{"compound": "Sr-doped polar orthorhombic (Pca2_1) Hf₀.₅Zr₀.₅O₂ with Sr on 3.12% of cation sites, compensating vacancies on 1.56% and uncompensated vacancies on 1.56% of the O sites", "system": "zero external stress, single Zr₁₆Hf₁₅SrO₆₂ SQS cell, concerted ferroelectric switching via tetragonal geometry", "method": "LDA", "remark": "the same calculation in r2SCAN+rVV10 missed its lab check; real films switch at far lower fields", "intrinsic coercive field from the path's steepest slope (forward) [MV/cm]": 8.6, "intrinsic coercive field from the path's steepest slope (backward) [MV/cm]": 7.4}
{"compound": "cubic yttrium oxide", "space_group": "Ia-3", "system": "vacancy-nitrogen pair (VY–NO), charge -1, spin 1/2, on the Y site with 6 O at a mean 2.28 Å, about C1 symmetry, nucleus: O with 1 N at 1.38 Å and 2 Y at 2.37 to 2.44 Å, 1.38 Å from the atom with the most spin", "method": "HSE06", "remark": "this charge is never the stable one", "isotropic ¹⁷O hyperfine coupling a [MHz]": -24.2, "axial ¹⁷O hyperfine coupling b (A∥ = a + 2b) [MHz]": -37.1, "quadrupole coupling eQVzz/h of ¹⁷O [MHz]": -11.5, "field-gradient asymmetry η": 0.50, "net spin on the atom (in its Voronoi cell) [electrons]": 0.205, "net s spin on the atom (in its PAW sphere) [electrons]": 0.004}
{"compound": "Ti GB diffusion in fcc Al (along the Σ3(111)[1-10] STGB)", "method": "RPBE", "remark": "the same calculation in r2SCAN missed its lab check", "activation energy including any defect formation (along [1-10]) [eV]": 2.01, "activation energy including any defect formation (along [11-2]) [eV]": 2.01, "activation energy in the easiest direction minus the bulk's [eV]": -0.05, "activation energy in the easiest direction minus the bulk's, plus the segregation energy [eV]": -0.07}
{"compound": "amorphous InGaZnO₄ with a surface OH density of 6.9 nm⁻²", "system": "band of the torsion of OH bonded to Ga (mixed with the skeletal bend at Si bonded to four O; Ga-O stretch of O bonded to Ga and Si; 2 modes per cell) at the reacting site after the step O-H* + Si(OEt)4 → O-Si(OEt)3* + EtOH, lateral cell size 1.2 nm²", "method": "rev-vdW-DF2", "remark": "such values missed their lab check in r2SCAN+rVV10; one small patch, and a learned potential made the glass; the product may have lower forms", "harmonic wavenumber (intensity-weighted mean) [cm-1]": 561}
{"compound": "SiFN(CH₃)₂(ads) → SiN(CH₃)₂(ads) + F(ads) on Ti₅Si₃(0001) with mixed Si/Ti termination", "method": "harmonic transition-state theory on RPBE//rev-vdW-DF2", "remark": "the program warned about an electronic state; the barrier may be too low, as DFT didn't follow the whole path", "log10 of the forward rate constant in s⁻¹ (200 °C)": 9.8, "log10 of the forward rate constant in s⁻¹ (300 °C)": 10.3, "log10 of the forward rate constant in s⁻¹ (400 °C)": 10.7, "log10 of the backward rate constant in s⁻¹ (300 °C, per site at unit coverages)": 5.3}
{"compound": "otherwise H-passivated (110) surface of Si", "system": "band of the Si-H stretch of SiH bonded to Ge and two Si (one mode per cell) beside the reacting site before the step GeH4(g) → GeH3* + H* (at two bonded surface atoms (bare Ge and bare Ge)), lateral cell size 1.3 nm²", "method": "r2SCAN+rVV10", "harmonic wavenumber [cm-1]": 2129, "anharmonic wavenumber (Morse estimate) [cm-1]": 2048, "harmonic wavenumber with D in place of H [cm-1]": 1531}
{"compound": "non-crystalline In-Zn oxide of metal composition In:Zn = 1:3", "system": "Zn atom (with a share of the trapped electrons; neighbours O at 1.96, 2.01 and 2.01 Å; nearest metal Zn at 2.80 Å; 1.48 Å from the defect) at an O vacancy (charge 0; the missing O was bonded to 1 In and 3 Zn; nearest metals Zn at 1.5 Å, Zn at 1.5 Å, In at 2.1 Å, Zn at 2.5 Å and Zn at 3.0 Å)", "method": "r2SCAN ΔSCF", "remark": "not checked against measurements; a learned potential made the glass; it may ionize in a larger cell", "core-level Zn 2p binding-energy shift (relative to its element's mean in the defect-free film) [eV]": 0.08}
{"compound": "amorphous mixed oxide of indium, gallium and zinc in the atomic proportions 3:1:2", "system": "O atom (bonded to 2 In and 1 Zn; to 2 In and 2 Zn without the defect; 2.79 Å from the defect) at an O vacancy with one H 4.0 Å away (charge -1; as H on metal; the missing O was bonded to 2 In and 2 Zn; the metals nearest to the vacant site are In at 1.3 Å, In at 1.7 Å, In at 2.8 Å, Zn at 3.8 Å and Ga at 3.8 Å)", "method": "r²SCAN", "remark": "such values missed their lab check; a learned potential made the glass; metals trap two of the electrons, and in HSE06 such forms are almost never as stable as charge +1", "quadrupole coupling C_Q of ¹⁷O [MHz]": 5.26, "field-gradient asymmetry η": 0.52}
{"compound": "amorphous mixed oxide of indium, gallium and zinc in the atomic proportions 3:1:1", "system": "O atom (neighbours Zn at 1.90 Å (which has 4 O), In at 2.09 Å (3 O), In at 2.19 Å (6 O); 3.41 Å from the defect) at an O vacancy with one H 3.6 Å away (charge -1; as H on metal; the missing O was bonded to 3 In; the metals nearest to the vacant site are Ga at 1.7 Å, In at 1.7 Å, In at 2.3 Å, In at 3.1 Å and In at 3.1 Å)", "method": "LAK ΔSCF on r2SCAN geometries", "remark": "not checked against measurements; a learned potential made the glass; it may ionize in a larger cell; metals trap two of the electrons, and in HSE06 such forms are almost never as stable as charge +1; without the cell's charged background, about 0.2 eV higher per unit of positive charge", "core-level O 1s binding-energy shift (relative to its element's mean in the defect-free film) [eV]": -0.76}
{"compound": "the reaction Si2Cl6* → SiCl2SiCl3* + Cl* on Ni/Si-terminated NiSi(111) precovered with 1.9 (Cp) per nm²", "system": "1.54 nm² cell", "method": "harmonic transition-state theory on RPBE//rev-vdW-DF2", "remark": "may be too fast, as any rise to the separated fragments isn't counted; the reactant is unbound in this method, so this means little", "log10 of the forward rate constant in s⁻¹ (200 °C)": 1.2, "log10 of the forward rate constant in s⁻¹ (300 °C)": 3.1, "log10 of the forward rate constant in s⁻¹ (400 °C)": 4.5}
{"compound": "bare bixbyite In2O3(111)", "system": "recoil ejection of In from the surface, one trajectory with 15.89 eV imparted along the outward normal to In lying 0.87 Å below the uppermost atom and held to the surface by 5 In-O bonds, 1.78 nm² surface cell at 0 K", "method": "r2SCAN molecular dynamics", "rise of the In (at 90.52 fs) [Å]": 3.54, "rise of the In (at 108.52 fs) [Å]": 4.04, "rise of the In (at 126.52 fs) [Å]": 4.51, "rise of the In (at 147.52 fs) [Å]": 5.02, "rise of the In (at 168.52 fs) [Å]": 5.51}
{"compound": "free-standing (-201) nanosheet of β-Ga₂O₃ (C2/m) containing 4 layers of cations", "system": "pristine surface, indexed using lattice parameters 12.2, 3.0 and 5.8 Å", "method": "one-shot HSE06 on r2SCAN+rVV10 orbitals and geometries", "remark": "this method missed its lab check; the k-mesh can miss a band edge", "ionisation energy (from the bulk band edge, mean of both faces) [eV]": 8.91}
{"compound": "clean Mo(110)", "system": "one impact of a neutral 50 eV Ar atom, incident axis tilted 75° from the surface normal, two top-layer Mo atoms 1.79 and 1.24 Å off axis, slab T = 0 K, depth from the top host atom (+ below, − above)", "method": "r2SCAN molecular dynamics", "remark": "one trajectory, not a mean", "depth of the projectile (at 25.9 fs) [Å]": -3.18, "depth of the projectile (at 30.1 fs) [Å]": -3.01, "depth of the projectile (at 61.4 fs) [Å]": -1.93, "depth of the projectile (at 94 fs) [Å]": -2.10, "depth of the projectile (at 128 fs) [Å]": -3.13, "depth of the projectile (at 161.9 fs) [Å]": -4.26}
{"compound": "GaPtSc", "space_group": "Pnma", "method": "r2SCAN with spin–orbit coupling + Boltzmann transport", "remark": "the same calculation in r2SCAN missed its lab check", "phonon-limited resistivity at 295 K (along a) [μΩ cm]": 23.8, "phonon-limited resistivity at 295 K (along b) [μΩ cm]": 29.8, "phonon-limited resistivity at 295 K (along c) [μΩ cm]": 50.8, "phonon-limited resistivity at 295 K (averaged over directions) [μΩ cm]": 31.4}
{"compound": "elementary step HF* → F* + H* on the Al-terminated RuAl(100) surface bearing 14.9 pre-adsorbed F per nm²", "system": "simulation cell of 1.07 nm² in the surface plane", "method": "rev-vdW-DF2", "remark": "the surface itself rearranges; the layer rearranges into a higher form than its reference, and a lower one may exist", "F-H distance in the transition state (breaking bond) [Å]": 1.05, "magnitude of the transition state's imaginary frequency (rigid slab) [cm-1]": 286, "net Bader charge on the adsorbate in the transition state [e]": -0.28, "zero-point correction to the forward barrier [eV]": -0.08}
{"compound": "non-crystalline In-Zn oxide of metal composition In:Zn = 1:5", "system": "O atom (neighbours Zn at 1.86 Å (which has 3 O), Zn at 1.95 Å (4 O), Zn at 2.14 Å (4 O), In at 2.17 Å (5 O); 2.46 Å from the defect) at an O vacancy (charge +2; the missing O was bonded to 1 In and 3 Zn; nearest metals Zn at 2.0 Å, Zn at 2.2 Å, Zn at 2.5 Å, In at 2.6 Å and In at 3.3 Å)", "method": "r2SCAN with a full core hole", "remark": "such values missed their lab check; a learned potential made the glass", "shift of the onset of the O K-edge absorption (relative to the same atom without the defect) [eV]": -0.57, "shift of the centroid of the O K-edge absorption (relative to the same atom without the defect) [eV]": -0.19}